Task: estimate the GGA-PBE result for Rb3CrF6 (I4/mmm).
Answer: magnetic moment 0.30 μB per atom

Task: estimate the MACE-MPA-0 (machine-learned potential) result for CoAgAl5 (Cm).
Answer: shear modulus (Hill average) 31.22 GPa, Young's modulus (Hill average) 83.92 GPa, Poisson's ratio (Hill average) 0.344, longitudinal speed of sound in a polycrystal 5.279 km/s, transverse speed of sound in a polycrystal 2.574 km/s and elastic Debye temperature 347.6 K